{"formula": "(110) Pb3Sn2SeTe4 surface", "sg": "I4/mmm", "case": "t_film = 9.5 Å", "xc": "DFT-HSE06", "calculated band gap [eV]": 0.81}